Q: What does r2SCAN give for Pd7InSb2P2 (I4/mmm)?
A: The absorptive part of the interband relative permittivity at 3 eV is 9.1 and the absorptive part of the interband relative permittivity at 5 eV is 4.9.

Q: What does r2SCAN give for CaZn3Ga2 (Immm)?
A: The absorptive part of the interband relative permittivity at 0.5 eV is 67, the absorptive part of the interband relative permittivity at 0.75 eV is 47, the absorptive part of the interband relative permittivity at 1 eV is 39, the absorptive part of the interband relative permittivity at 1.25 eV is 33, the absorptive part of the interband relative permittivity at 1.5 eV is 32 and the absorptive part of the interband relative permittivity at 2 eV is 33.

Task: estimate the r2SCAN result for EuInN (P4/nmm).
Answer: absorptive part of the interband relative permittivity at 3 eV 5.5 and absorptive part of the interband relative permittivity at 5 eV 6.1

Task: estimate the r2SCAN result for Ba3Pt2Ga9 (Immm).
Answer: absorptive part of the interband relative permittivity at 3 eV 12 and absorptive part of the interband relative permittivity at 5 eV 6.6

Q: What does r2SCAN give for Ag5Au5Ga2 (C2/m)?
A: The absorptive part of the interband relative permittivity at 0.5 eV is 105, the absorptive part of the interband relative permittivity at 0.75 eV is 63, the absorptive part of the interband relative permittivity at 1 eV is 44, the absorptive part of the interband relative permittivity at 1.25 eV is 25, the absorptive part of the interband relative permittivity at 1.5 eV is 17 and the absorptive part of the interband relative permittivity at 2 eV is 9.3.

Q: What does r2SCAN give for CaMg3Ga2 (C2/m)?
A: The absorptive part of the interband relative permittivity at 3 eV is 13 and the absorptive part of the interband relative permittivity at 5 eV is 3.2.

Q: What does r2SCAN give for Pd2Pt4Bi (C2/m)?
A: The absorptive part of the interband relative permittivity at 0.5 eV is 136, the absorptive part of the interband relative permittivity at 0.75 eV is 109, the absorptive part of the interband relative permittivity at 1 eV is 71, the absorptive part of the interband relative permittivity at 1.25 eV is 41, the absorptive part of the interband relative permittivity at 1.5 eV is 30 and the absorptive part of the interband relative permittivity at 2 eV is 24.

Task: estimate the r2SCAN result for Ba2Pt3CuSi4 (P-4m2).
Answer: absorptive part of the interband relative permittivity at 3 eV 6.1 and absorptive part of the interband relative permittivity at 5 eV 6.8

Q: What does r2SCAN give for Y2BiTeO8 (Cmmm)?
A: The absorptive part of the interband relative permittivity at 0.5 eV is 0.00, the absorptive part of the interband relative permittivity at 0.75 eV is 0.00, the absorptive part of the interband relative permittivity at 1 eV is 0.01, the absorptive part of the interband relative permittivity at 1.25 eV is 0.14, the absorptive part of the interband relative permittivity at 1.5 eV is 0.41 and the absorptive part of the interband relative permittivity at 2 eV is 0.70.

Q: What does r2SCAN give for Ta12Sn3Sb (Pmmm)?
A: The absorptive part of the interband relative permittivity at 3 eV is 17 and the absorptive part of the interband relative permittivity at 5 eV is 12.

Q: What does r2SCAN give for La2Cu4ZnSi3 (P-4m2)?
A: The absorptive part of the interband relative permittivity at 3 eV is 12 and the absorptive part of the interband relative permittivity at 5 eV is 9.3.

Task: estimate the r2SCAN result for Co4ZnAl5 (P4/mmm).
Answer: absorptive part of the interband relative permittivity at 0.5 eV 54, absorptive part of the interband relative permittivity at 0.75 eV 47, absorptive part of the interband relative permittivity at 1 eV 33, absorptive part of the interband relative permittivity at 1.25 eV 31, absorptive part of the interband relative permittivity at 1.5 eV 25 and absorptive part of the interband relative permittivity at 2 eV 18

Task: estimate the r2SCAN result for Pd5CuAg2 (I4/mmm).
Answer: absorptive part of the interband relative permittivity at 3 eV 9.2 and absorptive part of the interband relative permittivity at 5 eV 4.8

Q: What does r2SCAN give for ordered In0.75Ga0.25 (P4/mmm)?
A: The absorptive part of the interband relative permittivity at 3 eV is 4.7 and the absorptive part of the interband relative permittivity at 5 eV is 1.0.

Task: estimate the r2SCAN result for Hf4ZnInC2 (P-6m2).
Answer: absorptive part of the interband relative permittivity at 3 eV 12 and absorptive part of the interband relative permittivity at 5 eV 8.2

Q: What does r2SCAN give for Y3Pd2Zn (P4/mmm)?
A: The absorptive part of the interband relative permittivity at 0.5 eV is 67, the absorptive part of the interband relative permittivity at 0.75 eV is 54, the absorptive part of the interband relative permittivity at 1 eV is 24, the absorptive part of the interband relative permittivity at 1.25 eV is 20, the absorptive part of the interband relative permittivity at 1.5 eV is 14 and the absorptive part of the interband relative permittivity at 2 eV is 10.